According to harmonic transition-state theory on rev-vdW-DF2, the surface reaction CH2CH2CH2C_ads → CHCH2CH2C_ads + H_ads on single-crystal Ir(211) (remark: this method missed its lab check on barriers) has a log10(k_1/s⁻¹), forward step, T = 200 °C of 11.2, a log10(k_1/s⁻¹), forward step, T = 300 °C of 11.5, a log10(k_1/s⁻¹), forward step, T = 400 °C of 11.7 and a log10(k_rev/s⁻¹) at 300 °C, per site at unit coverages of 7.1.
At the PBE0-D3(BJ) level, gaseous Cu(nacnac)2 (nacnac: N,N'-dimethyl-2,4-pentanediiminato) shows a total dipole moment of 0.00 D, a HOMO energy level of -4.88 eV, a computed E_LUMO − E_HOMO of 3.56 eV, an E_ZPVE of 1020.7 kJ mol⁻¹, a standard absolute molar entropy, 298 K of 645 J/(mol K) and an ω of the strongest IR band (harmonic) of 1547 cm^-1.
At the RPBE level, tetragonal ZrNi2Si2 [I4/mmm, tetragonal] (remark: not checked against measurements) shows a Sharvin conductance per unit area through the (001) plane of 0.883 ×10¹⁵ S/m², a Sharvin conductance per unit area through the (100) plane of 0.682 ×10¹⁵ S/m², a Sharvin conductance per unit area through the (110) plane of 0.657 ×10¹⁵ S/m², a Sharvin conductance per unit area through the (101) plane of 0.728 ×10¹⁵ S/m², a Sharvin conductance per unit area through the (111) plane of 0.667 ×10¹⁵ S/m² and a ballistic conductance per area, mean over all planes of 0.755 ×10¹⁵ S/m².
According to RPBE ΔSCF on r2SCAN+rVV10 geometries, a surface Mo atom (bonded to 2 O and 10 Mo, and to N of the adsorbate; 1.0 Å below the adsorbate-free surface's top heavy atom) beside reacted ZrCp(NMe2)3 (split into C9H17N2Zr (on Mo and O) and C2H6N (on Mo)) on Mo(110), with half a layer of O in threefold hollows (2×1) (coverage 0.89 per nm²) (remark: its lab check passed, but had no case like this; other products may be lower) has a Mo 3d5/2 core-level binding energy relative to E_F (calibrated against one experimental peak) of 228.35 eV and a XPS chemical shift of Mo 3d5/2 from the substrate component of 0.45 eV.
According to LAK on r2SCAN geometries, a Zn atom (bonded to 4 O; 2.84 Å from the defect) at an O vacancy (charge 0; the missing O was bonded to 1 Ga and 3 Zn; nearest metals Zn at 1.5 Å, Ga at 1.6 Å, Zn at 2.2 Å, Zn at 2.6 Å and Zn at 2.8 Å) in amorphous In-Ga-Zn oxide (In:Ga:Zn = 1:1:4) (remark: such values missed their lab check; a learned potential made the glass; includes a lasting rearrangement of the glass) has a ⁶⁷Zn quadrupolar coupling constant C_Q of 54.4 MHz.
According to rev-vdW-DF2//r2SCAN+rVV10, RuO4(ads) on dehydrated amorphous SiO2, 1.4 free OH per 100 Å², strained Si exposed (adsorbed without dissociation, 0.69/nm²) (remark: the same calculation in r2SCAN+rVV10 missed its lab check; one small patch, and a learned potential made the glass; the surface is metastable, as it has a lower form) has an E_ads (negative for stable adsorption) of -0.66 eV.
According to transition-state theory on r2SCAN+rVV10, the reaction N-H* + Ru(tmm)(CO)3 → N-Ru(CO)3(tmm·H)* (Ru(tmm)(CO)3 = tricarbonyl(trimethylenemethane)ruthenium) at a full inhibitor layer of butylamine (bound by BuNH2 → C4H11N*; 1.7 per nm²), less one molecule per cell, on amorphous Si3N4 with 4.3 NH2 and 4.3 NH per 100 Å² of surface (1.16 nm² slab cell, gas phase at 10 Pa) (remark: not checked against measurements; a lower path may exist; from a constrained structure, not a true saddle; its edge-sharing tetrahedra may be unusually reactive; one patch of a glass that a learned potential made; the slab has a lower form; the true top may be higher; with estimated vibrations) has a log10(ν / s⁻¹) of the reaction out of the adsorbed state at 250 °C of 13.2 and a common logarithm of the forward reaction rate coefficient (per second, from the adsorbed state) at 250 °C of 4.1.
According to r2SCAN + spin-orbit coupling, pyrite-type RhSe2 (after r2SCAN structural relaxation) has a ⟨v_F⟩ of 4.06 ×10⁵ m/s.